compound  case  theory  remark  segregation energy from the film center, negative if favorable [eV per Sc]
free-standing β-Ga2O3 (100) slab (C2/m phase) with 6 cation layers  1 scandium in place of gallium per 35 Å² cell, outermost cation layer, clean surfaces, 2×1, Miller indices from a 12.2×3.0×5.8 Å cell  r2SCAN+rVV10  this method missed its lab check  -0.231